Simulation summary

1. HCOOH* → CHOH* + O* on EtCp-precovered Ru(0001) (1.3 EtCp/nm²), simulation cell of 1.59 nm² in the surface plane: harmonic transition-state theory on r2SCAN+rVV10//rev-vdW-DF2 (remark: the same calculation in rev-vdW-DF2 missed its lab check on clean surfaces' barriers; any barrier to entering the layer is left out) log10(sr) at 300 °C, with sr the reactive sticking coefficient without blocking by the layer -1.4